First-principles data

At the PET-OMat-S (machine-learned potential) level, Y3PtZn3Si2 in P-62m shows a formation energy of -0.77 eV/atom.

According to PBEsol, Ag2ZnBr4 in I-4 (remark: without LO-TO splitting) has a highest zone-center phonon frequency of 212 cm-1.

According to PET-MAD-S 1.6 (machine-learned potential), ordered Sr1.75Ca0.25N in R3m has a shear modulus (Hill average) of 11.04 GPa, a Young's modulus (Hill average) of 29.25 GPa, an elastic constant C11 of 75.88 GPa, an elastic constant C12 of 20.73 GPa, an elastic constant C13 of 12.04 GPa and an elastic constant C33 of 32.24 GPa.

According to PBEsol, LaPb2 in I41/amd has a volume of 32.6 Å³/atom.

At the PBEsol level, NbMoRu in P4/nmm shows a resistivity times mean free path, ρλ (in the basal plane) of 9.697 10⁻¹⁶ Ω m², a resistivity times mean free path, ρλ (along c) of 13.54 10⁻¹⁶ Ω m², a Poisson's ratio (Hill average) of 0.336, a longitudinal speed of sound in a polycrystal of 5.968 km/s, a transverse speed of sound in a polycrystal of 2.965 km/s and an elastic Debye temperature of 396.9 K.

According to SCAN+rVV10, PbSi7 in P3m1 has a density of states within about 0.2 eV of the Fermi level of 0.143 states/eV per atom.

According to HSE06, NbCoPtSi2 in I-4m2 has a shear modulus (Hill average) of 85.89 GPa, a Young's modulus (Hill average) of 228.6 GPa, an elastic constant C11 of 313.6 GPa, an elastic constant C12 of 186.1 GPa, an elastic constant C13 of 155.3 GPa and an elastic constant C33 of 407.4 GPa.

At the r2SCAN level, PbSi8C in R3m shows a density of states within about 0.2 eV of the Fermi level of 0.116 states/eV per atom.

According to r2SCAN, KInO2 in Pna21 has a formation energy of -1.70 eV/atom.

At the r2SCAN level, HgMg3STe3 in Amm2 shows a mean electron effective mass of 0.15 m_e.

At the r2SCAN level, CuZn2Ga in P4/mmm shows a volume of 14.2 Å³/atom.

According to r2SCAN, Ti3MoCu2 in P4/mmm has a volume of 14.8 Å³/atom.

According to PBEsol+D3(BJ), SrMgGa2Al in I-4m2 has a calculated band gap of 0.00 eV.

At the HSE06 level, PdF4 in Fdd2 (+0.8% biaxial strain in the (001) plane) shows a calculated band gap of 2.96 eV.

At the G0W0+BSE level, NaCl-type MgSe ((001) biaxial strain, ε∥ = -3%, ε⊥ = 0) shows a refractive index at 589 nm with excitons of 2.725. As measured, unstrained MgSe (rock salt, Fm-3m) has a refractive index of 2.44 (at 589 nm).

At the r2SCAN level, ZrRu2Si2 in I4/mmm shows a phonon-limited resistivity at 300 K of 20.5 μΩ cm.

At the MACE-MPA-0 (machine-learned potential) level, Sc2Zr2Ag in I4/mmm shows a shear modulus (Hill average) of 32.78 GPa, a Young's modulus (Hill average) of 85.04 GPa, an elastic constant C11 of 121.7 GPa, an elastic constant C12 of 25.47 GPa, an elastic constant C13 of 59.63 GPa and an elastic constant C33 of 96.98 GPa.

According to HSE06, YAg in Cmcm (remark: without LO-TO splitting) has a highest zone-center phonon frequency of 143 cm-1.

According to PET-MAD-S 1.6+D3(BJ) (machine-learned potential), ordered Hf0.5Zr0.5S2 in P2/m has a volume of 22.7 Å³/atom.

At the LDA level, Sr2Mn2OS2F2 in I4/mmm shows a net magnetic moment of 0.00 μB/atom.

According to LDA, Cs2ZnF5 in P4/mmm (biaxially strained by -2% in the (001) plane) has an energy relative to the unstrained cell of 1.914 meV/atom and a mean in-plane stress, positive in tension of -0.831 GPa.

At the r2SCAN level, LiIn2SbTe2 in I-4m2 (biaxially strained by -0.75% in the (110) plane) (remark: without LO-TO splitting) shows a highest zone-center phonon frequency of 323 cm-1.

At the r2SCAN level, awaruite (Ni3Fe) ([110] axis strained uniaxially by -2%) shows a density of 8.961 g/cm³, a mean distance to the nearest neighbour of 2.435 Å, a shortest distance from Fe to its first shell of neighbours of 2.435 Å, a longest distance from Fe to its first shell of neighbours of 2.486 Å and a mean transverse strain of 0.536 %.

According to r2SCAN, LaCu2SiAs in I4mm has a volume of 17.7 Å³/atom.

At the r2SCAN level, SiS2 in Pna21 shows a lowest optical phonon at the zone centre (negative if imaginary) of 95.18 cm⁻¹.

According to PBEsol, YPdAs in F-43m has a calculated band gap of 0.31 eV.

According to PET-MAD-S 1.6 (machine-learned potential), In2Al3PAs4 in I-4m2 has a shear modulus (Hill average) of 34.93 GPa, a Young's modulus (Hill average) of 88.97 GPa, an elastic constant C11 of 119.2 GPa, an elastic constant C12 of 27.98 GPa, an elastic constant C13 of 49.48 GPa and an elastic constant C33 of 96.86 GPa.

According to r2SCAN, Mg2CdHgTe4 in I-4 (remark: without LO-TO splitting) has a highest zone-center phonon frequency of 256 cm-1.

At the HSE06 level, Hf3VC4 in Pm-3m shows a lowest optical phonon at the zone centre (negative if imaginary) of -155.6 cm⁻¹.

According to LDA, BaCdO2 in P3121 has a formation energy of -2.02 eV/atom.

According to LDA, ordered Ge0.25Si0.75 in P-4m2 (external pressure of 0.5 GPa) has a volume of 20.2 Å³/atom.

According to rev-vdW-DF2, BaZnSnSi2 in I-4m2 has a volume of 24.3 Å³/atom.